rev-vdW-DF2 predicts that Ni in place of one Co atom 3.0 Å below the Co/Si-terminated CoSi(100) surface has a height h of Ni above the top atoms of the bare surface of -3.03 angstrom, an off-center displacement of Ni of 0.03 angstrom, a distance from the nickel atom to its nearest silicon neighbor of 2.34 angstrom, a distance from the nickel atom to its nearest cobalt neighbor of 2.66 angstrom, a Bader effective charge of Ni of -0.39 e and a maximum host-atom displacement of 0.07 angstrom.